- zinc blende ZnO doped with Sn on 2.08% of cation sites, charge-compensated by cation vacancies on 2.08% of cation sites, stress-free, one quasi-random Zn46SnO48 cell: DFT (LDA) (remark: not checked against measurements) lattice parameter a 4.501 angstrom
- amorphous Ga-Zn oxide (Ga:Zn = 1:1), O atom (neighbours Ga at 1.85 Å (which has 4 O), Ga at 2.00 Å (6 O), Zn at 2.04 Å (4 O), Zn at 2.18 Å (3 O); 2.87 Å from the defect) at an O vacancy (charge 0; the missing O was bonded to 1 Ga and 2 Zn; nearest metals Zn at 1.4 Å, Ga at 1.7 Å, Zn at 1.9 Å, Ga at 3.1 Å and Ga at 3.4 Å): r2SCAN with half a core hole (remark: such values missed their lab check; a learned potential made the glass) defect-induced shift of the same atom's O K-edge onset -0.20 eV, defect-induced shift of the same atom's O K-edge absorption centroid -0.01 eV